First-principles data

[HSEsol] cesium selenide, slab cut parallel to the (010) plane, about 10 Å thick, with Tl for the outermost Cs: calculated band gap = 2.58 eV
[PBEsol] CoAuIn [P3m1] (remark: without LO-TO splitting): highest zone-center phonon frequency = 184 cm-1
[HSE06] HfTi3Bi2P2(11-20) [P3m1], 7.3 Å film: density of states within about 0.2 eV of the Fermi level = 0.440 states/eV per atom
[r2SCAN] CuAuSn [F-43m]: density of states within about 0.2 eV of the Fermi level = 0.331 states/eV per atom, mean Fermi velocity = 12.50 10⁵ m/s
[TM] Sn6AsTe3S2 [C2/m]: density of states within about 0.4 eV of the Fermi level = 0.323 states/eV per atom
[PET-OMAD-S+D3(BJ) (machine-learned potential)] Ag2HgGeTe4 [I-42m]: lowest optical phonon at the zone centre (negative if imaginary) = 18.31 cm⁻¹
[optPBE-vdW] Ti2TaMoCo12 [Fmm2]: net magnetic moment = 0.63 μB/atom
[LDA] YGe(001) [I4_1/amd], 16.0 Å film: work function = 3.00 eV
[PBEsol] SrPdNiGa5 [Imm2]: density of states within about 0.2 eV of the Fermi level = 0.297 states/eV per atom, shear modulus (Hill average) = 42.49 GPa, Young's modulus (Hill average) = 108.4 GPa, Poisson's ratio (Hill average) = 0.275, longitudinal speed of sound in a polycrystal = 4.404 km/s, transverse speed of sound in a polycrystal = 2.452 km/s
[LDA] CaRu4Sn6(001) [I-42m], 4.9 Å film: work function = 4.51 eV
[r2SCAN+D3(BJ)] SrSi2-type barium disilicide, In substitutional on Si (InSi), 1 in 16: calculated gap between filled and empty levels = 0.000 eV
[r2SCAN] TiNb3C2As2(11-20) [P3m1], 6.5 Å film: density of states within about 0.2 eV of the Fermi level = 0.492 states/eV per atom
[DD-r2SCANH] InSnI3 [R-3], neutral Sn-site vacancy (VSn), 30-atom cell (remark: doubtful): calculated widest gap near the Fermi level = 1.506 eV
[r2SCAN+rVV10] Ta3MnRu2(110) [P4/mmm], 8.6 Å film: density of states within about 0.2 eV of the Fermi level = 0.685 states/eV per atom
[HSE06] Sn3P4 [R-3m], neutral Sn-site vacancy (VSn) (6-fold site), 28-atom cell, Sn-rich (remark: doubtful: it includes the strain energy of another functional's geometry): formation energy = 2.80 eV
[PET-OMAD-S (machine-learned potential)] YGa3(0001) [R-3m], 9.2 Å film: surface energy = 0.93 J/m2